ordered Mg₀.₇₅Cd₀.₂₅Te (P4̄m2, #115)
functional: r2SCAN+rVV10
volume: 33.7 Å3/atom

Ir₂Ca₂O₇ (Imma, #74)
functional: DFT (r2SCAN)
volume: 12.1 Å3/atom

SnPd₂As (P2₁/c, #14)
functional: r2SCAN+rVV10
volume: 18.1 Å3/atom

Sn₂In₂CuAgS₈ (Imm2, #44)
functional: r2SCAN+rVV10
volume: 21.4 Å3/atom

NaMg₂Si₃O₉H (P1̄, #2)
functional: DFT (r2SCAN)
volume: 10.3 Å3/atom

CdSiAsP (I212121)
functional: r2SCAN+D4
volume: 22.3 Å3/atom

Ti₂₄Ge₈C₁₇ (P6̄m2, #187), NM calculation
functional: DFT (r2SCAN)
volume: 12.2 Å3/atom

Sn₃Ba₂S₈ (C2/m, #12)
functional: DFT (r2SCAN)
volume: 27.8 Å3/atom

Zn₅Ba₂Ge₃ (Ibam, #72)
functional: r2SCAN+rVV10
volume: 21.2 Å3/atom

MnLaSbO₆ (P312, #149)
functional: r2SCANh
volume: 13.1 Å3/atom

In₅Se₈ (F4̄3m, #216)
functional: r2SCAN+rVV10
volume: 26.7 Å3/atom

NiHf₅Sb₃ (P6₃/mcm, #193)
functional: DFT (r2SCAN)
volume: 20.0 Å3/atom

Hf4C3N (R-3m)
functional: DFT (r2SCAN)
volume: 12.3 Å3/atom

La4Mg (I4/mmm)
functional: r2SCAN+rVV10
volume: 35.0 Å3/atom

Fe4Ti2O9 (C2/c)
functional: r2SCAN+U
volume: 10.5 Å3/atom

ZrSc₅N₄ (Cm, #8)
functional: DFT (PBEsol)
volume: 13.8 Å3/atom

Zr₃₂Ga₈BN₂₄ (P6̄m2, #187), NM calculation
functional: DFT (r2SCAN)
volume: 14.0 Å3/atom

Ba5Al2Sb6 (Pbam)
functional: r2SCAN+rVV10
volume: 36.8 Å3/atom

CdAg₂O₄ (I4₁/a, #88)
functional: DFT (r2SCAN)
volume: 12.4 Å3/atom

CdCuAgGeSe₄ (I4̄, #82)
functional: r2SCAN+rVV10
volume: 24.3 Å3/atom

K₄SeBr₂ (I4₁/amd, #141)
functional: r2SCAN+rVV10
volume: 36.3 Å3/atom

La₂Si₃O₉ (P1̄, #2)
functional: DFT (r2SCAN)
volume: 15.4 Å3/atom

Cu₂TeCl₂ (P1̄, #2)
functional: r2SCAN+rVV10
volume: 21.2 Å3/atom

lithium aluminum telluride (Pna2₁, #33)
functional: hybrid DFT (HSE06)
volume: 30.1 Å3/atom